{"compound": "PrTl2", "space_group": "Cmmm, no. 65", "system": "gap: HSE06", "method": "r2SCAN, with independent particles", "thickness needed to block 193 nm light to OD 3 [nm]": 65, "film refractive index at 193 nm": 0.79, "optical constant k of the film at 193 nm": 1.78}
{"compound": "Na2Pd3Sn5", "space_group": "Pnma, no. 62", "system": "gap: HSE06", "method": "r2SCAN, with independent particles", "thickness needed to block 193 nm light to OD 3 [nm]": 62, "film refractive index at 193 nm": 1.06, "optical constant k of the film at 193 nm": 1.82}